Simulation summary

Crystal  Symmetry  Functional  Volume [Å³ per atom]
XeF2 (xenon difluoride)  I4/mmm  r2SCAN+D3(BJ)  20.9